DFT results

r2SCAN predicts that Sc2MoN4 (Pnma, orthorhombic) has a volume of 13.0 Å³ per atom.
r2SCAN gives GdMgAlO4 (Pnma, orthorhombic) a density of 6.22 g/cm³ and a cohesive energy of 6.20 eV/atom.